{"compound": "thermal ALD of Rh on Rh(211) from Rh(acac)(CO)2, then H2O", "system": "doses: 10 Pa for 2 s then 100 Pa for 10 s, with 5 s purges, acac: acetylacetonate", "method": "a mean-field microkinetic model on rev-vdW-DF2 (worse than guessing on published processes)", "remark": "this model missed its lab check; every site acts as a step edge in the model; the precursor already loosens a ligand as it lands; the model has no sink for the precursor's carbon, so any that stays limits growth; saturation is unsure, as dense layers rebuild the surface; self-limited growth, with solid C favoured", "net per-cycle Rh growth at 100 °C [atoms/nm²]": 0.93}